Crystal & Symmetry & Case & Functional & Longest Co bond length in the first coordination shell [Å] & Strain perpendicular to the (110) plane [%] \\
\hline
ZrCoNiZn & F222 & +1.5% biaxial strain in the (110) plane & r2SCAN & 2.632 & -1.369 \\